Simulation summary

Task: estimate the harmonic transition-state theory on optB88-vdW//rev-vdW-DF2 result for SiH2Cl2* → SiHCl2* + H* on Cl-precovered, Si-terminated NiSi2(111) (8.7 Cl/nm²) (surface cell area 1.15 nm²) (remark: the same calculation in rev-vdW-DF2 missed its lab check on clean surfaces' barriers; the surface itself rearranges; an adsorbed state may be short-lived).
Answer: 300 °C reverse rate constant per site at unit coverages, log10(k/s⁻¹) 4.6

Task: estimate the transition-state theory with Eckart tunneling on PW6B95-D3(BJ)//ωB97X-D3(BJ) result for NbH2Cl3 + SiH4 → NbH3Cl2 + SiH3Cl (gas-phase ligand exchange) (remark: not checked against measurements; a lower saddle may exist).
Answer: base-10 logarithm of the limiting high-pressure rate constant k_∞ in cm³ molecule⁻¹ s⁻¹ at 100 °C -24.1, base-10 logarithm of the limiting high-pressure rate constant k_∞ in cm³ molecule⁻¹ s⁻¹ at 200 °C -22.0, base-10 logarithm of the limiting high-pressure rate constant k_∞ in cm³ molecule⁻¹ s⁻¹ at 300 °C -20.5 and base-10 logarithm of the limiting high-pressure rate constant k_∞ in cm³ molecule⁻¹ s⁻¹ at 400 °C -19.5

Q: What does rev-vdW-DF2 give for the reaction Co(tmeda)Cl2* → Co(CH3N(CH2)CH2CH2N(CH3)CH3)Cl2* + H* on Co/Si-terminated CoSi(100) precovered with 10.2 H per nm² (1.56 nm² cell, tmeda: tetramethylethylenediamine)?
A: The TS C···H distance (bond cleavage) is 1.59 angstrom, the imaginary frequency of the transition state (magnitude, rigid slab) is 757 cm-1, the net Bader charge of the adsorbate at the transition state is -0.39 e and the ZPE correction to the forward barrier is -0.16 eV.

Q: What does G0W0@ωB97X-D3(BJ)//ωB97X-D3(BJ) give for gaseous IrMe(CO)3 (name: tricarbonyl(methyl)iridium) (remark: not checked against measurements)?
A: The negative of the energy of occupied level 1 relative to vacuum, counted from the highest, degenerate levels grouped is 8.4 eV, the negative of the energy of occupied level 2 relative to vacuum, counted from the highest, degenerate levels grouped is 9.0 eV, the negative of the energy of occupied level 3 relative to vacuum, counted from the highest, degenerate levels grouped is 9.7 eV, the negative of the energy of occupied level 4 relative to vacuum, counted from the highest, degenerate levels grouped is 10.1 eV, the negative of the energy of occupied level 5 relative to vacuum, counted from the highest, degenerate levels grouped is 10.4 eV and the negative of the energy of occupied level 6 relative to vacuum, counted from the highest, degenerate levels grouped is 13.4 eV.

Task: estimate the r²SCAN on HSE06 geometries result for a F atom occupying an O lattice site neighboring a Hf atom occupying an Y lattice site in cubic Y2O3 (charge -2, spin 1, on the Y site with 6 O at a mean 2.28 Å, about C1 symmetry, nucleus: Y with 6 O at 2.23 to 2.39 Å, 3.8 Å from the atom with the most spin).
Answer: ∫(ρ↑ − ρ↓) dV over the atom's Voronoi cell 0.138 electrons

Task: estimate the HSE06-D3(BJ)//r²SCAN+rVV10 with a CCSD(T) cluster correction result for the etch step (*Si)3Si(OCH3) + H2O(g) → (*Si)2Si(OCH3)(OH) + *SiH (H2O breaking the Si-Si back bond) on Si(111) surface with each topmost Si atom bonded to one H atom (1.15 nm² surface cell) (remark: r2SCAN+rVV10 missed its lab check on barriers).
Answer: barrier height ΔE‡ above the adsorbed pre-reaction complex 2.16 eV, transition-state energy relative to the separated reactants 1.91 eV and reverse barrier height 1.92 eV

Task: estimate the optB86b-vdW result for a parallel MoS2 bilayer whose stacking order changes from AbA BcB to AbA CaC as one layer slides over the other (compressive normal stress of 4 GPa across the layers, letters run bottom to top, capital letters denote anions) (remark: not checked against measurements).
Answer: maximum interlayer shear stress 1225 MPa

Task: estimate the r2SCAN result for an In atom (with a share of the trapped electrons; neighbours O at 2.12, 2.13, 2.24 and 2.57 Å; nearest metal In at 2.86 Å; 1.87 Å from the defect) at an O vacancy (charge 0; the missing O was bonded to 4 In; nearest metals In at 1.9 Å, In at 2.1 Å, In at 2.3 Å, In at 2.8 Å and In at 3.9 Å) in amorphous In2O3 (remark: not checked against measurements; a learned potential made the glass; the structure isn't a minimum in HSE06; it may ionize in a larger cell; with the core hole its sign may differ).
Answer: initial-state In 1s core-level binding energy shift relative to the In average in the defect-free film 0.46 eV and initial-state In 1s core-level shift (CLS) from the same atom's binding energy in the pristine structure 0.10 eV

Task: estimate the rev-vdW-DF2 result for the AlCl adlayer on the Al-terminated Ni2Al3(10-11) surface (surface cell area 1.21 nm²) (remark: lies above a mixture of thinner and denser layers in rev-vdW-DF2).
Answer: work function at an adsorbate density of 4.1 nm⁻² 5.40 eV

Q: What does r²SCAN ΔSCF on HSE06 geometries give for a Si atom (bonded to 4 O at 1.57 to 1.77 Å; 2.8 Å from the defect's centre; 4.6 Å into the amorphous SiO2 from the interface) at an O vacancy (charge +2; 3.2 Å into the amorphous SiO2 from the interface) in a stack of amorphous SiO2 on amorphous InGaZnO4 (remark: atoms' shifts narrowly missed their lab check; one small model of the interface; includes a wider rearrangement of the stack; atoms move off their sites; the frozen core made Si's shifts 12% too large in test molecules; not converged with the cell's size)?
A: The Si 2p BE shift vs. the same atom without the defect is 2.14 eV.

Q: What does HSE06 give for Ba on Hf's site next to Ta on Hf's site in monoclinic HfO2 (P21/c) (in its lowest form at each charge) (remark: the supercell may bias an open shell's anisotropy; not checked against measurements)?
A: The lowest eigenvalue of the elastic dipole tensor in charge state -2, with the Fermi level at the VBM (positive for lattice expansion) is 14.4 eV, the middle principal elastic dipole moment at charge -2, Fermi level at VBM (sign convention: positive expands the crystal) is 23.4 eV and the most positive principal value of the elastic dipole tensor for charge state -2, Fermi level pinned at the VBM (positive for an expansive defect) is 34.0 eV.

Task: estimate the r²SCAN+rVV10 result for the etch step *GaCl + Cl2(g) → *GaCl-Cl + Cl (on 1 As), where Cl is shared with Ga (Cl2 splitting its Cl-Cl bond; once the site has reacted with 1 Cl2) on bare GaAs(110) slab (1.35 nm² surface cell).
Answer: length of the newly formed Ga–Cl bond in the product 2.30 angstrom